First-principles data

When C13H13BrN2O2 (P21) is calculated with r2SCAN+rVV10, the hole mass (along b) is 6.1 m_e and the hole mass (along a) is 38 m_e.